Simulation summary

Within r²SCAN and r²SCAN+rVV10, C$_{12}$H$_{18}$BaN$_{8}$O$_{10}$ (space group C2, No. 5) is found to have a low-frequency dielectric constant of 4.8. 2H Cu$_{3}$Al martensite was studied in r2SCAN meta-GGA, where its Eliashberg coupling constant λ equals 0.28, its share of the total EPC constant due to the three lowest-frequency phonon branches equals 29 %, its superconducting T$_{c}$ equals 0.00 K, its anisotropic superconducting transition temperature equals 0.00 K, its renormalized Sommerfeld coefficient γ$_{0}$(1 + λ$_{ep}$) equals 3.7 mJ/(K² mol of formula units) and its total DOS at the Fermi level (both spins) equals 0.31 per eV per atom. Electrons in CaAu2O4 (space group I41/a) was studied in r²SCAN with spin–orbit coupling, where its maximum PF/τ at 300 K equals 7.5 ×10¹⁰ W/(m K² s), its maximum PF/τ at 600 K equals 16 ×10¹⁰ W/(m K² s) and its maximum PF/τ at 900 K equals 19 ×10¹⁰ W/(m K² s). Within r2SCAN meta-GGA, SrMg2(PO4)2 (space group P-3) is found to have a root-mean-square displacement of Sr along one axis at 0 K of 0.045 Å, a root-mean-square displacement of Mg along one axis at 0 K of 0.053 Å, a root-mean-square displacement of P along one axis at 0 K of 0.043 Å and a root-mean-square displacement of O along one axis at 0 K of 0.065 Å.